GaPdSc (No. 62), (201) slab by r²SCAN → work function 3.71 eV
MnPd2 (No. 62), (010) slab by r²SCAN → work function 4.48 eV
Pr2Ni (C2/m), (100) surface, no spin by r²SCAN → work function 2.94 eV
dihafnium nitride (No. 58), (111) slab by r²SCAN → work function 4.01 eV
B2MgNi5 (No. 71), (100) slab, no spin by r²SCAN → work function 4.44 eV
GaPd2Te (No. 14), (100) slab by r²SCAN → work function 4.75 eV
CrPt5 (No. 65), (111) slab by r²SCAN → work function 4.92 eV
Ba2S (No. 129), (001) slab by r²SCAN → work function 2.17 eV
beta′-AgCd, (210) slab by r²SCAN → work function 4.08 eV
Co2La4Sn5 (No. 12), (20-1) slab by r²SCAN → work function 2.65 eV
Ge2NbNi (No. 129), (112) slab by r²SCAN → work function 4.67 eV
C4CaCr4 (No. 87), (310) slab by r²SCAN → work function 4.04 eV